First-principles data

formula; symmetry; functional; bulk modulus [GPa]
Cu37Ga9Si6; R3m; r²SCAN; 149
MnNbO4; P-1; r2SCAN+U; 162
Hf2BeB3; Pmm2; r²SCAN; 221
Cu2TiO4; I41/a; r2SCAN+U; 205
Pd7Te3; C2/m; r²SCAN; 108
Ni5Sb4Se; P63/mmc; r²SCAN; 124
Tl2HgS4; I-42m; r²SCAN; 29
Sc3SnN; Pm-3m; r²SCAN; 116
GaAl4B6; R-3m; LDA; 151
AlSiS; R-3m; r2SCAN+rVV10; 43
CrB-type ScSi; Cmcm; r²SCAN; 107
CsF3; R-3m; r²SCAN; 22
CdGa6As4Se4; P-42m; r2SCAN+rVV10; 54
NaSrP; P-62m; r2SCAN+rVV10; 42
Cs8Rb2Hf5O2F30; P-1; r2SCAN+rVV10; 30
Ta3AsSe2; P-62m; PBEsol; 182